Calculated properties

DD-PBE0 predicts that O interstitial in an amorphous Ga-Zn mixed oxide (Ga:Zn = 5:1 by moles of metal) (where the defect of charge 0 is a peroxide species, each O coordinated to Ga and Zn, the first at 1.98 and 2.02 Å, the second at 1.89 and 2.06 Å, respectively) (remark: a learned potential made the glass; not checked against measurements, and a related check on crystals missed; a single hole may be bound too weakly; one site in one model; includes a lasting rearrangement of the glass) has a transition level ε(0/-) measured down from the CBM of 1.66 eV and a transition level ε(0/-) measured from the VBM of 3.05 eV. DFT-PBEsol predicts that Cu diffusion along the Σ5 (001) twist grain boundary in fcc Ir (remark: the same calculation in r2SCAN missed its lab check) has an activation energy for diffusion along [310] (including any defect formation energy) of 2.52 eV, an activation energy for diffusion along [-130] (including any defect formation energy) of 2.54 eV, a change in diffusion activation energy from bulk to boundary (direction of lowest activation energy) of -1.84 eV and an E_a,gb(min) − E_a,bulk + ΔE_seg of -2.13 eV. RPBE on r²SCAN geometries gives dissolved K in RuTi (Pm-3m) (rich limits set by the pure elements or spontaneous vacancies, ignoring other compounds) (remark: the same calculation in r2SCAN missed its lab check; may not be converged with the cell's size; this route is in doubt) a Q (V_Ti mechanism, equilibrium, Ru-rich, from the most stable site) of 4.27 eV and an equilibrium activation energy Q for diffusion via Ti vacancies in the Ti-rich limit, measured from its lowest-energy site of 6.38 eV. DFT-HSE06 gives the Y_Hf-N_O complex in hafnium silicate (I41/amd) (global-minimum configuration found for each charge state) (remark: the pair may not be bound; not checked against measurements) a relaxation volume in charge state -1 with the Fermi level at the valence band maximum of 11.6 Å³ and a relaxation volume for q = -1, E_F at the CBM of 7.7 Å³. DFT-r2SCAN gives an O vacancy complexed with added hydrogen near the interface of a HfO2 film with its Si(001) substrate (2.7 Å from the upper (001) face of Si, interface 1, into amorphous HfO2) (remark: one site in one model; shallow levels aren't counted; the passivant doesn't stay bonded at the defect; a nearby site is lower; a lower state of another sort isn't counted; includes a wider rearrangement of the stack; its depth differs with its charge) a stable defect charge at E_F − E_V = 0, with E_V that of Si of 3 e and a stable charge state at the Si CBM of 1 e. DFT-PBEsol predicts that a single P adatom on Rh(110) has an adatom–Rh bond length (shortest) at the lowest-barrier diffusion transition state of 2.20 Å, a transition-state height above the clean surface's topmost atom, for the lowest-barrier hop of 0.85 Å, a Bader charge at the saddle point for the most favorable hop of 0.12 e and a magnitude of the adatom's Hirshfeld spin moment at the transition state of the lowest-barrier hop of 0.00 Bohr magnetons. r²SCAN+rVV10 gives WCl5 on the GaN(0001) surface with 3/4 ML NH2 and 1/4 ML NH3 on the top Ga atoms (molecular adsorption, coverage 0.95 nm⁻²) (remark: the slab has an unscreened polarization field; a bond of the surface opens) a shortest adsorbate–surface W–N distance of 1.99 Å, a length of the shortest N-H···Cl H-bond, measured from the surface H atom to the acceptor of 2.06 Å and a largest change in W–Cl bond distance upon adsorption of 0.165 Å. rev-vdW-DF2//r²SCAN+rVV10 gives the reaction O-H* + O-Zr(NMe2)3* → (O)2Zr(NMe2)2* + HNMe2 (later ligand exchange; following O-H* + Zr(NMe2)4 → O-Zr(NMe2)3* + HNMe2; the grafted Zr is bonded to two O of the surface) on hydroxylated monoclinic HfO2(-111), with 2.3 terminal OH and 2.3 bridging OH per nm² (1.31 nm² cell) (remark: r2SCAN+rVV10 missed its lab check on barriers; other bonds change too) a reverse barrier from the adsorbed products of 0.81 eV. r²SCAN+rVV10 predicts that a short-circuited Pt(111)/Hf0.5Zr0.5O2(111)/Pt(111) capacitor with the film in the ferroelectric Pca2_1 phase (6 cation planes thick, ordered alloy, fcc Pt strained to fit the film, abrupt single-domain model, polarization counted from cubic fluorite, with 1/2 N added for each outermost cation at its top interface, polarized toward the top interface) (remark: the same calculation in HSE06 missed its lab check; an electrode reconstructed) has an n-type SBH (polarization away from the interface) of 2.39 eV, a conduction-band offset from the electrode Fermi level (P toward the interface) of 2.10 eV, a p-type SBH (polarization away from the interface) of 2.22 eV and a p-type Schottky barrier with polarisation pointing towards the interface of 2.52 eV. r²SCAN molecular dynamics gives a recoiling As atom in InGaAs2 (CuAu-ordered zinc blende structure, bonded to 2 Ga and 2 In, 144-atom cell at 0 K, kicked along [-1 0.89 0.53], 12° from pointing at a bonded neighbour, on a line that passes 0.5 Å from the Ga atom 2.4 Å ahead, one trajectory after a recoil of 10.9 eV) a time at which the potential energy reaches its maximum of 222.3 fs, a PKA displacement at the potential energy maximum of 0.62 Å, a minimum As–As pair separation r_min attained in the simulation box of 3.11 Å, a minimum As–Ga distance reached in the cell of 1.78 Å, a minimum As–In distance reached in the cell of 2.27 Å and a minimum Ga–Ga pair separation r_min attained in the simulation box of 2.68 Å. DFT-r2SCAN predicts that an O atom (bonded to 3 In and 1 Zn; 3.61 Å from the defect) at interstitial H (charge -1; as a hydroxyl; nearest metals Zn at 2.4 Å, In at 2.6 Å, Ga at 2.6 Å, In at 2.7 Å and In at 2.9 Å) in a-In–Ga–Zn–O with cation ratio In:Ga:Zn = 3:1:1 (remark: such values missed their lab check; a learned potential made the glass; metals trap two of the electrons, and in HSE06 such forms are almost never as stable as charge +1; includes a lasting rearrangement of the glass) has a ¹⁷O quadrupole coupling C_Q (eQV_zz/h) of 1.41 MHz and an EFG asymmetry parameter η of 0.82. rev-vdW-DF2 gives the band of the up-and-down vibration of H bonded to three Mo (mixed with the in-plane vibration of H bonded to three Mo; one mode per cell) at the reacting site after the step SiHMe3 → SiMe3* + H* on Mo(110) (clean) (A_cell = 1.1 nm²) (remark: such values missed their lab check in r2SCAN+rVV10; the product may have lower forms) an ω_harm of 1235 cm^-1. TASK on r²SCAN geometries predicts that Te-doped GaSb (F-43m, 2.7×10²⁰ cm⁻³, 1.56% of Sb sites substituted) (periodic doping, neutral charge state, lattice vectors held at pristine r2SCAN+rVV10 values, SOC off) (remark: the same calculation in HSE06 missed its lab check) has an absorption-edge blueshift of the pristine host in the rigid-band approximation (RBA) at equivalent electron doping of 0.464 eV, a rigid-band electron optical effective mass of the undoped host at equal carrier density of 0.160 m₀ and a ħω_p (unscreened, undoped host in the RBA, equal electron density) of 1.54 eV. LAK on r²SCAN+rVV10 geometries predicts that 2H-MoTe2 (P63/mmc) with a substitutional Sb_Te density of 2.6×10²⁰ cm⁻³ (1% of the Te sublattice) (layered bulk, periodic dopants (q = 0), undoped r2SCAN+rVV10 cell, w/o SOC) (remark: the same calculation in HSE06 missed its lab check) has a computed ΔE_g on doping (host-like band edges) of -0.029 eV. r²SCAN+rVV10 gives the ligand transfer O* + Hacnac → O-H* + acnac* (acnac = 4-iminopent-2-en-2-olate), which hands acnac to a top Mg atom (originally bonded to 5 O) on adsorbate-free MgO(100) (A = 1.41 nm² per surface cell) a r(N-Mg) at the TS, bond formed of 3.17 Å, a r(H-O) at the TS, bond formed of 1.22 Å, a H-N separation at the saddle point (bond broken in the reaction) of 1.32 Å and a lower bound on the imaginary frequency of the first-order saddle point of 970 cm^-1. r²SCAN+rVV10 predicts that the reaction PH3(g) → PH2* + H* (dissociative adsorption; PH2 goes to the Ga atom and H to the As atom) at two bonded surface atoms (bare Ga and bare As) on bare GaAs(111)A(2×2) slab (lateral cell area of 1.66 nm²) has a length of the newly formed P-Ga bond in the product of 2.34 Å and a length of the newly formed H-As bond in the product of 1.51 Å. DFT-r2SCAN predicts that a Zn atom (bonded to 4 O; 2.68 Å from the defect) at interstitial H (charge -1; as a hydroxyl; nearest metals In at 2.6 Å, Zn at 2.7 Å, In at 2.7 Å, Zn at 2.9 Å and Zn at 2.9 Å) in amorphous In-Zn mixed oxide with a molar In-to-Zn ratio of 1:3 (remark: such values missed their lab check; a learned potential made the glass; it may ionize in a larger cell; metals trap two of the electrons, and in HSE06 such forms are almost never as stable as charge +1; includes a lasting rearrangement of the glass) has a C_Q(⁶⁷Zn) of 16.8 MHz and an EFG asymmetry parameter η of 0.57. r²SCAN on r²SCAN+rVV10 geometries gives an O atom (in C9H17N2O3Ti; bonded to C and O) of the adsorbed product of the step O-Ti(C5H5)(NMe2)2* + O3 → O-Ti(NMe2)2(C5H5O3)* (earlier: TiCp(NMe2)3 binds at O-H and loses NMe2 as HNMe2) on α-cristobalite SiO2(101) with 4.9 single silanols per nm² (coverage 0.61 per nm²) (remark: the product may have lower forms) a Q_Bader of O (ground state) of -0.56 e. DFT-HSE06 gives an As vacancy in the interfacial region between Al2O3 and the Ga-terminated GaAs(001) substrate (IF 1, upper cation-terminated (001) GaAs face against Al2O3, depth 7.6 Å in GaAs, NN: 4 Ga) (remark: one site in one model) a M_tot (spin) for charge state -1 of 0.00 Bohr magnetons and a shortest distance between Ga atoms on opposite sides of the vacancy, charge state -1 of 2.77 Å. r²SCAN ΔSCF gives the O_i-Ti_Ga complex in beta-gallium oxide (C2/m) (charge +1, on the Ga site with 6 O at 1.94 to 2.07 Å and the O site with 3 Ga at 1.84 to 1.94 Å, atom: Ti with 7 O at 1.90 to 2.14 Å, part of the defect) (remark: such values missed their lab check, which had only other elements) an initial-state contribution to the Ti 2p core-level shift relative to substitutional Ti on the Ga site in charge state +1 of 0.06 eV. PBEsol ΔSCF on HSE06 geometries predicts that an O atom (bonded to 1 Al at 1.90 Å and 2 Ge at 1.90 to 1.91 Å; 4.2 Å from the defect's centre; 0.6 Å into the amorphous Al2O3 from the interface) at a Ge dangling bond (backed by three Ge) with N in place of the Ge (charge 0; 1.2 Å into the Ge from the interface) in a stack of Al2O3/Ge(001) stack (remark: atoms' shifts narrowly missed their lab check; one small model of the interface) has an O 1s core-level shift (CLS) referenced to the same atom in the defect-free cell of -0.04 eV, an O 1s binding-energy shift excluding final-state screening, vs. the same atom with no defect of -0.05 eV and an O 1s ΔBE, final-state part (with defect minus without, same atom) of 0.01 eV. DFT-r2SCAN gives substitutional Ga on an Hf site near the amorphous HfO2/amorphous InGa3Zn2O8 interface (5.8 Å into the amorphous HfO2 from interface 2, at a site bonded to 7 O, Fermi level at the VBM of amorphous InGa3Zn2O8, against α-Ga and hcp Hf) (remark: one site in one model; includes a wider rearrangement of the stack; not checked against measurements) a ΔH_f (q = -1) of 7.08 eV. PBEsol (partly with r²SCAN force constants) + T-matrix and Boltzmann transport gives an Au_Si center in zinc-blende Ge0.5Si0.5 (F-43m) (ordered host, 1×10²⁰ defects per cm³ in charge state +1, excluding free-carrier scattering) (remark: the same calculation in r2SCAN missed its lab check on dopants that give free carriers; rough, as its electronic state depends on the k-points; the real, disordered material conducts heat much less well; the force constants are rough) a mean phonon-defect scattering rate at 0.5 THz (mass perturbation only) of 0.071 ns⁻¹, a mean phonon-defect scattering rate at 1 THz (mass perturbation only) of 1.7 ns⁻¹, a mean phonon-defect scattering rate at 1.5 THz (mass perturbation only) of 27 ns⁻¹, a mean phonon-defect scattering rate at 2 THz (mass perturbation only) of 190 ns⁻¹, a mean phonon-defect scattering rate at 3 THz (mass perturbation only) of 33 ns⁻¹ and a mean phonon-defect scattering rate at 4 THz (mass perturbation only) of 35 ns⁻¹. LAK on r²SCAN geometries predicts that an O atom (bonded to 1 In, 1 Ga and 1 Zn; 3.60 Å from the defect) at interstitial H (charge -1; as H on metal; nearest metals Zn at 1.6 Å, Ga at 1.7 Å, Zn at 3.0 Å, Ga at 3.2 Å and In at 3.3 Å) in a-InGaZnO4 model prepared by cooling at 3 K/ps (remark: such values missed their lab check; a learned potential made the glass; usually not the lowest form at this charge) has a ¹⁷O quadrupole coupling C_Q (eQV_zz/h) of 4.91 MHz.